{"formula": "tetragonal BiAuCa2", "sg": "P4/mmm", "xc": "r²SCAN+rVV10", "colour CIELAB (L*)": 87, "colour CIELAB (a*)": -2, "colour CIELAB (b*)": 20, "colour CIELAB (C*)": 20}
{"formula": "tetragonal AlCrFe2", "sg": "P4/mmm", "xc": "DFT (r2SCAN)", "colour CIELAB (L*)": 80, "colour CIELAB (a*)": -2, "colour CIELAB (b*)": 0.00, "colour CIELAB (C*)": 2}